Calculated properties

Q: What does r²SCAN give for AuGeSb in F4̄3m (+3% uniaxial strain along [110])?
A: The cell volume per atom is 24 Å³ per atom.